DFT results

Formula & Space group & Case & Functional & Remark & Result \\
\hline
GeZr$_2$O$_6$ & Immm & under 4 GPa & PBEsol & doubtful & hole mass (harmonic mean over directions) 1.076 m_e \\
Pb$_2$ZnSTe$_2$ & P3m1 & - & LDA & - & hole mass (harmonic mean over directions) 0.465 m_e \\
hexagonal GdCl$_3$ & - & +2% uniaxial strain parallel to [0001] & PBEsol & doubtful & hole mass (harmonic mean over directions) 1.836 m_e \\
AlBN$_2$ & Amm2 & - & rVV10 & doubtful & hole mass (harmonic mean over directions) 1.152 m_e \\
β-tridymite SiO$_2$ & P6$_3$/mmc & under 4 GPa & r2SCAN & doubtful & hole mass (harmonic mean over directions) 1.448 m_e \\
HfSiC$_2$ & P3m1 & - & AM05 & doubtful & hole mass (harmonic mean over directions) 1.314 m_e \\
KLaSn2O6 & P4/mmm & +2% uniaxial strain along [001], other dimensions held & PBE+D3(BJ) & doubtful & hole mass (harmonic mean over directions) 1.797 m_e \\
Al3P2As & P3m1 & - & PBE & - & hole mass (harmonic mean over directions) 0.309 m_e; shear modulus (Hill average) 44.57 GPa; Young's modulus (Hill average) 112.2 GPa; elastic constant C11 144.9 GPa; elastic constant C12 47.86 GPa \\
Ge3Hf3N8 & P-6 & - & rSCAN & - & hole mass (harmonic mean over directions) 1.361 m_e \\
Al$_2$Se$_3$ & P-3m1 & - & LDA & doubtful: the gap is so narrow that the bands may be inverted & hole mass (harmonic mean over directions) 0.356 m_e \\
InGaSSe & P-6m2 & - & r2SCAN+D3(BJ) & - & hole mass (harmonic mean over directions) 0.410 m_e \\
HfSiO$_4$ & I4$_1$md & - & PBE & - & hole mass (harmonic mean over directions) 1.804 m_e \\
Ge$_3$SiO$_8$ & R-3 & (0001) biaxial strain, ε = +1.2% & PBEsol & - & hole mass (harmonic mean over directions) 0.659 m_e; energy relative to the unstrained cell 4.257 meV/atom; mean in-plane stress, positive in tension 6.923 GPa \\
reidite (ZrSiO$_4$) & - & (100) biaxial strain, ε = +1% & r2SCAN & - & hole mass (harmonic mean over directions) 1.475 m_e \\
perovskite CdSnO$_3$ & - & - & PBE+D3(BJ) & - & hole mass (harmonic mean over directions) 1.897 m_e \\
K$_2$WO$_4$ & C2/m & under 12 GPa & r2SCAN & - & hole mass (harmonic mean over directions) 3.559 m_e \\